{"formula": "layer of Cl adatoms on C54-TiSi2(131) with Si/Ti termination (lattice constants a < b < c)", "case": "in-plane cell area 1.11 nm²", "xc": "rev-vdW-DF2", "surface work function at 0.9 adsorbates/nm² [eV]": 4.92, "average QTAIM (Bader) charge per adsorbate at 0.9 nm⁻² [e]": -0.59, "surface work function at 3.6 adsorbates/nm² [eV]": 5.71, "average QTAIM (Bader) charge per adsorbate at 3.6 nm⁻² [e]": -0.57, "surface work function at 5.4 adsorbates/nm² [eV]": 5.67, "average QTAIM (Bader) charge per adsorbate at 5.4 nm⁻² [e]": -0.59}
{"formula": "Si(111), with one H on each top Si atom", "case": "etch step (*Si)SiCl3 + HCl(g) → *SiH + SiCl4(g) (HCl breaking the last Si-Si back bond), 1.15 nm² cell", "xc": "RPBE//r²SCAN+rVV10", "remark": "r2SCAN+rVV10 missed its lab check on barriers", "activation barrier relative to the adsorbed state [eV]": 2.25, "apparent activation barrier relative to the separated reactants [eV]": 2.31, "reverse reaction barrier with the products still adsorbed [eV]": 3.19, "Ea,overall (largest rise from any state to a later one, incl. desorption) [eV]": 2.31}